Simulation summary

r2SCAN+rVV10 gives Ba2 Mn1 Te5 U1 (space group Cmc2$_1$, orthorhombic) a saturation magnetization of 0.25 T.
r2SCAN+rVV10 predicts that C$_{18}$H$_{16}$MnN$_5$O$_4$ (space group P$\bar{1}$, triclinic) has a density of states effective mass for electrons of 12 m0, an effective DOS N$_c$ (T = 300 K) of 1e+21 cm^-3, a splitting between the lowest CB and the next like-spin CB of 0.00 eV, a hole effective mass m$_h$* of 2.6 m0, an effective hole mass for density of states calculations of 6.4 m0 and an effective density of states at the valence band edge at 300 K of 4.1e+20 cm^-3.